Computed values

Crystal	Space group	System	Theory	Remark	Result
V_P + H near the interface of In<sub>0.5</sub>Ga<sub>0.5</sub>As strained to the in-plane lattice of InP(001)	-	2.3 Å into the InP from interface 1	HISS	one site in one model; not checked against measurements	binding energy relative to an isolated H atom with the Fermi level at the conduction band minimum of In<sub>0.5</sub>Ga<sub>0.5</sub>As (positive = bound) 2.49 eV
dissociation of adsorbed Mo(CH<sub>2</sub>CHCHCH<sub>2</sub>)<sub>3</sub> into adsorbed Mo(CH<sub>2</sub>CHCHCH<sub>2</sub>)<sub>2</sub>(CH<sub>2</sub>CHCHCH) and H on Mo(110)	-	-	harmonic transition-state theory on rev-vdW-DF2	this method missed its lab check on barriers	log10 of the forward rate constant in s⁻¹ at 200 °C 12.2; log10 of the forward rate constant in s⁻¹ at 300 °C 12.4; log10 of the forward rate constant in s⁻¹ at 400 °C 12.5; log10 of the reverse reaction rate per site in s⁻¹ at unit coverages and 300 °C 2.1
MoO<sub>2</sub>Br<sub>2</sub>* → MoO<sub>2</sub>Br* + Br* step on Si-terminated t-MoSi<sub>2</sub>(112) at a N(CH<sub>3</sub>)<sub>2</sub> precoverage of 4.0 nm⁻²	-	1.24 nm² cell	harmonic transition-state theory on r2SCAN+rVV10//rev-vdW-DF2	the same calculation in rev-vdW-DF2 missed its lab check on clean surfaces' barriers; the surface itself rearranges; the saddle has no imaginary mode on a rigid slab; may be too fast, as any rise to the separated fragments isn't counted	log10 of the forward rate constant in s⁻¹ at 200 °C 8.9; log10 of the forward rate constant in s⁻¹ at 300 °C 9.5; log10 of the forward rate constant in s⁻¹ at 400 °C 10.0
an O vacancy with added F near the interface of monoclinic HfO2(001) on amorphous SiO2	-	0.8 Å into the monoclinic HfO2 from interface 2	HSE06	one site in one model	total spin magnetisation in charge state 0 1 μB; shortest bond length of the F atom, to Hf, charge state 0 2.048 angstrom; atomic charge of F in the intrinsic atomic orbital basis, charge state 0 -0.44 e; highest Hirshfeld atomic spin density, on Hf, q = 0 0.46 μB
amorphous Si3N4 with 4.3 NH2 and 4.3 NH per nm²	-	band of the antisymmetric N-H stretch of NH2 bonded to Si (the lower in wavenumber of 2 such; one mode per cell) at the reacting site before the step N-H* + HfCl4 → N-HfCl3* + HCl, 1.2 nm² cell	r2SCAN+rVV10	such values missed their lab check in r2SCAN+rVV10; one small patch, and a learned potential made the glass	harmonic normal-mode frequency 3557 cm⁻¹; anharmonicity-corrected wavenumber (Morse model) 3401 cm⁻¹; harmonic frequency with H replaced by D 2618 cm⁻¹
wurtzite ZnO	P63mc	C on O's site, charge +3, 1 unpaired electron, C relaxed off the site, like an interstitial beside a vacancy, no free-carrier scattering, 1e20 defects/cm³, averaged over directions	HSE06 (partly with r2SCAN force constants) + T-matrix and Boltzmann transport	the same calculation in r2SCAN missed its lab check on dopants that give free carriers; the defect's scattering is probably a little low; leaves out scattering by the defect's spin or reorientation; rough, as an atom is too loosely held to be harmonic	lattice contribution to thermal conductivity at 300 K including boundary scattering with L<sub>b</sub> = 20 nm 7.05 W/mK; lattice contribution to thermal conductivity at 300 K including boundary scattering with L<sub>b</sub> = 100 nm 10.1 W/mK; lattice contribution to thermal conductivity at 300 K including boundary scattering with L<sub>b</sub> = 1000 nm 11.7 W/mK
TiSi<sub>2</sub>O<sub>6</sub> (amorphous)	-	one triplet O2 molecule, at one cell's bottleneck, in a ring of 3 Ti, 3 Si and 6 O atoms, centred 2.09 Å from the nearest atom of the undisturbed glass, closest contact O to O 2.54 Å	r2SCAN+rVV10	a learned potential made the glass; the search can miss sites where the gas takes an electron or reacts	site-to-site jump distance across the barrier 6.9 angstrom; maximum net displacement of a glass atom in the jump over the barrier 0.1 angstrom; E<sub>m</sub> of that single hop from its higher-energy site (coarser settings) 0.86 eV; saddle-point energy of that single hop relative to its lower-energy endpoint (lower-precision settings) 1.04 eV
amorphous hydrogenated silicon carbonitride (a-SiCN:H) containing 21 at.% hydrogen (Si<sub>46</sub>N<sub>32</sub>C<sub>26</sub>H<sub>28</sub> model)	-	reaction Si-C + H2 → Si-H + H-C of one molecule with one Si-C bond, at one 1.91 Å bond picked as typical, with the attacked Si bonded to 2 N and 2 C, and the leaving C to 1 H and 3 Si at angles of 97°, 112° and 127° to the bond, before the molecule comes	r2SCAN+rVV10	the glass is a bond-switching model	net atomic charge on the attacked Si (Bader) 2.90 e; net Bader charge on the departing C -2.11 e
AbC/CbA-stacked SnSSe over ZrS<sub>2</sub> (Se, Sn and S planes from the bottom up)	-	sites lettered from the bottom, anions in capitals, strained to a common lattice	optB86b-vdW	not checked against measurements; sensitive to the choice of valence shells	stacking energy ΔE<sub>stack</sub> relative to the AbC AcB registry 73.57 meV per unit cell; d<sub>int</sub> (distance between the layers' facing atomic planes) 3.563 angstrom
amorphous InZnO_x (In/Zn = 2/1)	-	H atom (neighbours In at 1.91 Å (which has 3 O), Zn at 1.99 Å (4 O), Zn at 2.07 Å (4 O); nearest O at 2.47 and 2.48 Å) at an O vacancy with one H 3.6 Å away (charge 0; as H on metal; the missing O was bonded to 3 In; the metals nearest to the vacant site are In at 2.0 Å, In at 2.0 Å, In at 2.7 Å, In at 3.4 Å and In at 3.5 Å)	r2SCAN	a learned potential made the glass; it may ionize in a larger cell; this form is never the stable one in HSE06	s-projected atomic spin population (PAW sphere) 0.014 electrons
calcium difluoride	Fm-3m	La<sub>Ca</sub>-Na<sub>Ca</sub> complex, in its lowest form at each charge	HSE06	not checked against measurements	change in defect formation energy at -1.5% volumetric strain under hydrostatic deformation, charge state 0 87 meV; change in defect formation energy at +1.5% volumetric strain under hydrostatic deformation, charge state 0 -87 meV; strain-induced change in formation energy of the defect in charge state 0, most favourable orientation, (001) biaxial strain of -2% 154 meV; strain-induced change in formation energy of the defect in charge state 0, most favourable orientation, (001) biaxial strain of +2% -182 meV; formation energy at -1% strain under [110] uniaxial stress relative to the unstrained crystal, charge state 0, energetically most favourable orientation 18 meV; formation energy at +1% strain under [110] uniaxial stress relative to the unstrained crystal, charge state 0, energetically most favourable orientation -23 meV
breakdown of CCHCCC already adsorbed on Al/Ru-terminated RuAl(110) into CCHCC* and adsorbed C	-	-	rev-vdW-DF2	-	d(C–C) at the saddle point for the bond being cleaved 1.95 angstrom; imaginary frequency of the transition state (magnitude, rigid slab) 479 cm⁻¹; q<sub>Bader</sub>(ads) at the TS -2.15 e; ZPE correction to the forward barrier -0.05 eV